GGA-PBEsol predicts that trigonal As1 B3 P1 Sb1 (No. 156) (+0.8% uniaxial strain along [0001]) has a volume of 14 Å³/atom.
LDA predicts that rhombohedral Hg5 S2 Se2 Te1 (No. 160) has a calculated band gap of 0.0 eV.